First-principles data

Task: estimate the PBE0-D3(BJ)//ωB97X-D3(BJ) result for gaseous CoH(iPr-amd)⁺ (quintet, cation of: (N,N'-diisopropylacetamidinato)hydridocobalt) (remark: the singlet is spin-contaminated, so the true gap may differ much; a ground state's spin is unsure).
Answer: E(singlet) − E(quintet) 0.59 eV